First-principles data

rearranged form of bare monoclinic ZrO2(001), after replacing 8.4 O per nm² by S, surface unit cell of 1.07 nm² by rev-vdW-DF2//r2SCAN+rVV10 (remark: a rebuilt layer, which a real surface needn't reach) → shift of the vacuum level from the unmodified surface (against the potential deep in the slab) 0.81 eV
clean, distorted cubic TaN(100) surface, C atom (bonded to H and 2 C, and to Ta of the surface; C-C 1.37 to 1.49 Å, C-surface Ta 2.78 Å; one of 2 alike) of intact adsorbed pyridine, at a coverage of 0.65/nm² by PBEsol ΔSCF on r2SCAN+rVV10 geometries (remark: not checked against measurements; the thin slab distorts; the surface is metastable, as it has a lower form; the slab is probably too thin, so it may be 0.4 eV off) → core-level C 1s binding-energy shift (relative to C bonded to H and 2 C in gaseous pyridine, the lower in binding energy of 2 such, after adding the adsorbate-free surface's work function) -2.70 eV
pristine In<sub>0.5</sub>Ga<sub>0.5</sub>As(110), C atom (bonded to 3 H and O) of intact adsorbed MeOH, at a coverage of 0.69/nm² by r2SCAN on r2SCAN+rVV10 geometries (remark: the alloy is an ordered stand-in) → Bader charge of C (ground state) 0.44 e
Mo(110), with half a layer of O in threefold hollows (2×1), C atom (in C13H17HfO; bonded to 3 H and O) of reacted Hf(MeCp)2Me(OMe) (split into C13H17HfO (on Mo and O) and CH3 (on Mo)), coverage 0.55 per nm² by r2SCAN on r2SCAN+rVV10 geometries (remark: other products may be lower) → Bader charge of C (ground state) 0.46 e, Bader charge of C (with the core hole, counting its charge) -0.61 e, adsorbate's gain of Bader electrons with the core hole (which overstates the charge transfer) 0.42
Ge(111), with one H on each top Ge atom, etch step (*Ge)GeCl3 + HF(g) + H2O(g) → *GeH + GeCl3F(g) + H2O(g) (HF breaking the last Ge-Ge back bond, with H2O as the proton's relay), 1.25 nm² cell by rev-vdW-DF2//r2SCAN+rVV10 (remark: r2SCAN+rVV10 missed its lab check on barriers) → activation barrier (from the adsorbed state) 2.35 eV, transition-state energy (relative to the separated reactants) 1.50 eV, reverse barrier (from the adsorbed products) 1.34 eV
O vacancy in the vicinity of the a-InGaZnO<sub>4</sub>/a-SiO<sub>2</sub> interface (model no. 2), 0.5 Å into the amorphous InGaZnO4 from interface 2, total charge 0, reaction: the O vacancy + H2 → 2 H on its cations by r2SCAN + harmonic transition-state theory (remark: one path at one site in one model; only H's modes are counted; no tunnelling; not checked against measurements) → kinetic isotope effect on the forward rate, hydrogen over deuterium (at 125 °C) 2.6, kinetic isotope effect on the forward rate, hydrogen over deuterium (at 400 °C) 2.3, kinetic isotope effect on the reverse rate, hydrogen over deuterium (at 125 °C) 2.0, kinetic isotope effect on the reverse rate, hydrogen over deuterium (at 400 °C) 1.7
HfZrO4 (Pc), W on Hf's site next to a vacancy of O, polar orthorhombic phase, Hf and Zr in alternate (001) planes, charge -1, spin 1/2, on the O site with 1 Hf and 2 Zr at a mean 2.11 Å, about C1 symmetry, nucleus: W with 5 O at 2.02 to 2.28 Å and 1 Zr at 2.81 Å, part of the defect and with the most spin by DD-PBE0 on HSE06 geometries (remark: transition-metal guests' couplings missed their lab check; this charge is never the stable one; the ground state is unsure; the orbital term is left out, and may be large; the isotropic part lacks core polarization) → axial ¹⁸³W hyperfine coupling b (A∥ = a + 2b) -21.7 MHz
gaseous Hf(OMe)3(OSiMe3), name: trimethoxo(trimethylsiloxo)hafnium by binary-encounter-Bethe (BEB) theory on Hartree-Fock orbitals with an ωB97M-V threshold (remark: not checked against measurements) → peak total electron-impact ionization cross section 29.6 Å², electron energy at the peak of the ionization cross section 80 eV
amorphous SiO<sub>2</sub> with 4.1 OH/nm², band of the antisymmetric C-H stretch of CH3 bonded to C (mixed with the antisymmetric C-H stretch of CH3 bonded to N; 3 modes per cell) at the reacting site before the step (O)2Hf(NEtMe)2* + H2O → (O)2Hf(NEtMe)(OH)* + HNEtMe (earlier: Hf(NEtMe)4 binds at O-H and loses NEtMe as HNEtMe, then the grafted group loses NEtMe as HNEtMe to another O-H), 1.5 nm² supercell by DFT (PBEsol) (remark: not checked against measurements; one small patch, and a learned potential made the glass) → infrared intensity (per cell, field normal to the surface) 6.7 km/mol
F occupying the oxygen site in amorphous 10:1:1 In-Ga-Zn oxide, at an O site with original In–O bond lengths of 2.07, 2.10 and 2.16 Å by HSE06 (relaxed in HSE06) (remark: a learned potential made the glass; not checked against measurements; one site in one model) → Fermi level, counted upwards from the conduction band minimum, at which the ion takes two electrons and parts into a neutral O vacancy and a distant ion (charge +1) 0.95 eV
4H-carborundum, pair made of a C self-interstitial and interstitial O, 4H polytype, charge -2, C1 symmetry, local vibrational mode: the highest of 4 found about its light atoms by r2SCAN meta-GGA → harmonic wavenumber 1339 cm-1, harmonic wavenumber (¹³C in place of ¹²C at the defect's C) 1313 cm-1, harmonic wavenumber (¹³C in place of ¹²C at a C 1.47 Å from the defect's C) 1318 cm-1
stack of two α-In<sub>2</sub>Se<sub>3</sub>-type In<sub>2</sub>S<sub>3</sub> quintuple layers in the AcBbA BcCaB configuration with their tetrahedrally coordinated sides toward the van der Waals gap, out-of-plane pressure of 8 GPa, stacking labeled bottom to top, anions in uppercase by HSE06 on r2SCAN+rVV10 geometries (remark: not checked against measurements; a layer's own planes slip at some shifts, so it may keep its form only by symmetry) → mean electrostatic potential at the upper layer's atoms minus the lower's 76.3 mV
amorphous In-Ga oxide (In:Ga = 2:1), O atom (of those within 4 Å) whose 1s level changes most at an O vacancy (charge 0) by HSE06 ΔSCF on r2SCAN geometries (remark: not checked against measurements; a learned potential made the glass; some sites may ionize in a larger cell; some sites aren't minima in HSE06; some sites include a lasting rearrangement of the glass) → core-level O 1s binding-energy shift (relative to its element's mean in the defect-free film, mean over the 8 sites where it's bonded to 3 In and 1 Ga) 0.18 eV, core-level O 1s binding-energy shift (relative to its element's mean in the defect-free film, mean over the 3 sites where it's bonded to 4 In) 0.00 eV, core-level O 1s binding-energy shift (relative to its element's mean in the defect-free film, mean over the 5 sites where it's bonded to 1 In and 2 Ga) 0.29 eV
wurtzite BeO (P63mc), F on O's site, charge -1, Cs symmetry, atom: the defect's F, with 3 Be as neighbours by RPBE at r2SCAN's lattice → single-atom (Einstein) wavenumber (stiffest axis, with all other atoms held) 614 cm-1
monoclinic HfO2 (P21/c), N on O's site next to Ti on Hf's site, charge 0, spin 1/2, on the O site with 3 Hf at a mean 2.08 Å, about C1 symmetry, nucleus: O with 3 Hf at 2.02 to 2.16 Å, 2.81 Å from the atom with the most spin by HSE06 hybrid DFT (remark: this charge is never the stable one) → isotropic ¹⁷O hyperfine coupling a -9.34 MHz, axial ¹⁷O hyperfine coupling b (A∥ = a + 2b) -4.69 MHz, quadrupole coupling eQVzz/h of ¹⁷O 0.90 MHz, field-gradient asymmetry η 0.77, net spin on the atom (in its Voronoi cell) 0.027 electrons, net s spin on the atom (in its PAW sphere) 0.001 electrons
a-In–Ga–Zn–O with cation ratio In:Ga:Zn = 2:1:1, In atom (bonded to 7 O; 3.75 Å from the defect) at an O vacancy holding one H (charge -1; as H on metal; the missing O was bonded to 3 In and 1 Zn; nearest metals Zn at 1.7 Å, In at 1.9 Å, In at 2.0 Å, In at 2.4 Å and Ga at 3.7 Å) by r2SCAN meta-GGA (remark: not checked against measurements; a learned potential made the glass; it may ionize in a larger cell; metals trap two of the electrons, and in HSE06 such forms are almost never as stable as charge +1; without the cell's charged background, about 0.2 eV higher per unit of positive charge; with the core hole its sign may differ) → initial-state In 1s binding-energy shift (relative to its element's mean in the defect-free film) -0.23 eV, initial-state In 1s binding-energy shift (relative to the same atom without the defect) 0.00 eV
Al<sub>2</sub>SbAs (P-4m2, tetragonal), Al-site Cd, ordered alloy, chemical potentials referenced to the elemental phases by r2SCAN+rVV10 with HSE06 band edges (remark: not checked against measurements) → formation energy with Fermi level in mid gap 0.99 eV, most stable charge with Fermi level in mid gap -1 e
GaAs (gallium monoarsenide), pair made of a Ga-on-As antisite defect and As-site Te, lowest-energy configuration for each charge state by r2SCAN meta-GGA → relaxation volume (charge -1, Fermi level at the valence band top) 17.5 Å³, relaxation volume (charge -1, Fermi level at the conduction band bottom) -0.2 Å³, slope of the formation energy with tensile biaxial strain in the (001) plane (charge -1, Fermi level at the valence band top, minimum over orientations) -92 meV/%, slope of the formation energy with tensile biaxial strain in the (001) plane (charge -1, Fermi level at the valence band top, maximum over orientations) -87 meV/%, slope of the formation energy with tensile strain under uniaxial stress along [110] (charge -1, Fermi level at the valence band top, minimum over orientations) -46 meV/%, slope of the formation energy with tensile strain under uniaxial stress along [110] (charge -1, Fermi level at the valence band top, maximum over orientations) -42 meV/%
a-In–Ga–Zn–O with cation ratio In:Ga:Zn = 4:1:1, O atom (bonded to 2 In and 2 Zn at 1.97 to 2.29 Å), quenched sample no. 5, free of defects by LAK on r2SCAN geometries (remark: such values missed their lab check; a learned potential made the glass; the sign means little, as η is near 1) → quadrupole coupling C_Q of ¹⁷O -1.72 MHz
BN (boron nitride) (P6<sub>3</sub>mc, hexagonal), wurtzite phase, under pure shear stress on the (0001) plane in the [1-100] direction by RPBE → true shear stress (at 1.4% shear strain) 4.53 GPa, true shear stress (at 3.5% shear strain) 11.3 GPa, true shear stress (at 7% shear strain) 22.3 GPa, true shear stress (at 10.5% shear strain) 32.7 GPa, true shear stress (at 14% shear strain) 42.4 GPa, true shear stress (at 17.5% shear strain) 51.0 GPa
ferroelectric orthorhombic Hf<sub>0.5</sub>Zr<sub>0.5</sub>O<sub>2</sub> (space group Pca21) with 1.56% of the anion sites occupied by Se, cell and ions relaxed to zero stress, single Hf<sub>16</sub>Zr<sub>16</sub>O<sub>63</sub>Se SQS cell, single-domain state, 1 along the long axis, 3 along P measured from the fluorite phase by r2SCAN meta-GGA (remark: not checked against measurements) → piezoelectric constant d33 -1.7 pm/V, piezoelectric constant d31 -3.7 pm/V, piezoelectric constant d32 -1.9 pm/V, piezoelectric constant d15 -2.3 pm/V, piezoelectric constant d24 7.8 pm/V, piezoelectric constant d33,f of a clamped film (along c) -3.44 pm/V
IrO<sub>2</sub> (iridium(IV) oxide) (P4<sub>2</sub>/mnm, tetragonal), Ir-site Ge, chemical potentials bounded by the elemental phases or spontaneous vacancy formation, competing compounds not considered by r2SCAN meta-GGA (remark: not checked against measurements) → solution energy (Ir-rich, Ge from bulk Ge) -2.16 eV, solution energy (O-rich, Ge from bulk Ge) -5.02 eV
In-Ga-O in the amorphous phase (In:Ga at. ratio 1:5), interstitial H (charge -1; with two electrons trapped on metals) by r2SCAN meta-GGA (remark: not checked against measurements; a learned potential made the glass; without the cell's charged background, about 0.2 eV higher per unit of positive charge; with the core hole its sign may differ; some sites may ionize in a larger cell; some sites aren't minima in HSE06; most sites include a lasting rearrangement of the glass; most sites are probably less stable than at charge +1) → initial-state O 1s binding-energy shift (averaged over the O other than a hydroxyl's within 4 Å of the defect, relative to the same atoms without it, mean over 33 sites) -0.07 eV, initial-state O 1s binding-energy shift (averaged over the O other than a hydroxyl's within 4 Å of the defect, relative to the same atoms without it, lowest of 33 sites) -0.30 eV, initial-state O 1s binding-energy shift (averaged over the O other than a hydroxyl's within 4 Å of the defect, relative to the same atoms without it, highest of 33 sites) 0.15 eV
Ni2Al3 (P-3m1), Os migration by the vacancy mechanism, on Al's site, paired with a vacancy of Al by PBEsol on r2SCAN geometries (remark: not checked against measurements; activation energies built on it missed their lab check) → migration barrier (within the (001) plane) 1.54 eV, upper bound on the migration barrier (in all three dimensions) 1.61 eV, top of the highest hop in which the guest moves (above the lowest guest-vacancy pair) 1.54 eV
single-electron reduction of the [WO<sub>2</sub>Cl<sub>2</sub>(OH)(H<sub>2</sub>O)]⁻ anion to the [WOCl<sub>2</sub>(OH)<sub>3</sub>]²⁻ dianion in aqueous solution by r2SCAN-D4/SMD//B3LYP-D4 with 12 explicit outer waters (remark: the method's mean absolute error on like measurements is 0.30 V) → standard reduction potential vs SHE -0.73 V
bare a-InGaZnO<sub>4</sub>, C atom (in a molecule with no bond to the surface; bonded to 3 H and Si; C-Si 1.90 Å) of intact adsorbed SiMe4, at a coverage of 0.86/nm² by HSE06 ΔSCF on r2SCAN+rVV10 geometries (remark: not checked against measurements; one small patch, and a learned potential made the glass) → core-level C 1s binding-energy shift (relative to C bonded to 3 H and Si in gaseous SiMe4) 0.60 eV
RhSi (Pnma), Cl migration by the interstitial mechanism, at rest Cl takes a site of Si and pushes that atom out by r2SCAN meta-GGA (remark: not checked against measurements; the small cell strains the saddle, raising its energy; the barrier for three-dimensional diffusion is at rougher settings; one hop wasn't confirmed by a DFT saddle, so a barrier may be higher) → migration barrier for diffusion in three dimensions (without zero-point energy) 1.54 eV, migration barrier for diffusion in three dimensions (with zero-point energy) 1.54 eV
rutile germanium oxide (P4<sub>2</sub>/mnm, tetragonal), Ge-site Tc, lowest-energy configuration for each charge state by HSE06 hybrid DFT (remark: the supercell may bias an open shell's anisotropy; not checked against measurements) → lowest principal value of the elastic dipole (positive if it expands the crystal) (charge +2, Fermi level at the valence band top) 3.3 eV, middle principal value of the elastic dipole (positive if it expands the crystal) (charge +2, Fermi level at the valence band top) 10.9 eV, highest principal value of the elastic dipole (positive if it expands the crystal) (charge +2, Fermi level at the valence band top) 11.2 eV
NbAl3 (I4/mmm), Hf on Nb's site by optB86b-vdW on r2SCAN geometries (remark: not checked against measurements) → solution energy (against bulk Hf and bulk Nb) 0.27 eV
BP (F-43m), interstitial Cu at the B core of the 30° Shockley partial, Burgers vector 1/6⟨112⟩, line along ⟨110⟩, glide plane (111), core structure: glide set, with its core atoms paired along the line, one defect per 12.8 Å of line by r2SCAN meta-GGA → distance from Cu to its nearest atom (in the bulk, charge +1) 2.05 Å, Löwdin charge of Cu (in the bulk, charge +1) 1.04 e
Si impurity at the coincidence-matched Ir(111)/Ta(110) (bcc) heterointerface, one impurity atom per 0.77 nm², near-coincidence match of 6:5 surface cells, in-plane rotation 19.5°, misfit accommodated by straining the tantalum 0.8% and -1.3% by DFT (PBEsol) (remark: not checked against measurements; an idealized interface, with no sites tried inside the Ta) → segregation energy from a substitutional site in bulk Ir (negative if bound) (most stable site) -0.24 eV
beta-Si3N4 (P63/m), Hf on Si's site next to Hf on Si's site, charge -1, spin 1/2, about C1 symmetry, nucleus: Si with 4 N at 1.67 to 1.76 Å, 2.99 Å from the atom with the most spin by HSE06 hybrid DFT (remark: the isotropic part lacks core polarization) → isotropic ²⁹Si hyperfine coupling a -11.3 MHz, axial ²⁹Si hyperfine coupling b (A∥ = a + 2b) -0.40 MHz